Calculations on an ordered monolayer of the carboxylic acid C12H24O2 (R-COOH → RCOO* + H*, R = undecyl, H* on a surface anion) on wurtzite ZnO, clean (10-10) surface (3.98 molecules per nm², 2 per cell) with BEEF-vdW on rev-vdW-DF2 geometries (remark: this kind of calculation missed its lab check; such changes were mostly too negative) yield a coating-induced vacuum level shift without band bending of -0.54 eV.
With r2SCAN+rVV10 on rev-vdW-DF2 geometries, we obtain for an ordered monolayer of the sulfonic acid C10H5F17O3S (R-SO3H → RSO3* + H*, R = 1H,1H,2H,2H-perfluorodecyl, H* on a surface anion) on unmodified AlN (10-10) surface (2.16 molecules per nm², 1 per cell) (remark: this kind of calculation missed its lab check; such changes were mostly too negative) a coating-induced vacuum level shift without band bending of -0.45 eV.